Simulation summary

## yttrium manganese chromium silicide (YMnCrSi<sub>2</sub>) (I-4m2, No. 119), Ti at the Mn position, 1/5 substitution
PBEsol results
substitutional energy: -0.28 eV

## MnSb<sub>4</sub>Se<sub>7</sub> (C2/m, No. 12)
HSE06 results
remark: not the ground state
largest atomic spin magnetic moment: 4.529 Bohr magnetons

## CuSr<sub>2</sub>O<sub>2</sub>ClBr (I4mm, No. 107)
r2SCAN results
a-axis length: 3.960 angstrom
unit cell dimension c: 16.89 angstrom
crystal density: 4.843 g/cm³
mean nearest-neighbour (NN) spacing: 2.448 angstrom
shortest nearest-neighbor distance: 1.980 angstrom

## chromium gallium selenide (Cr<sub>2</sub>GaSe<sub>4</sub>) (Fd-3m, No. 227), neutral Ga antisite on the Se site, simulation box of 28 atoms
r2SCAN+rVV10 results
N(E) within ~0.4 eV of E<sub>F</sub>: 0.309 states/eV per atom
spin polarisation near the Fermi level: 53.13 %
total spin magnetic moment of the cell: 28.17 Bohr magnetons
largest atomic spin magnetic moment: 3.435 Bohr magnetons